Calculated properties

compound; space group; functional; result
TbAg3Cd3; Fmm2; r2SCAN meta-GGA; "density 9.51 g/cm³; energy above the convex hull of competing phases 4 meV per atom; total density of states (TDOS) at E_F 0.44 per eV per atom"
Cs4Ti2S7; C2; r2SCAN+rVV10; "density 3.68 g/cm³; energy above the convex hull of competing phases 17 meV per atom; E_coh 4.18 eV/atom"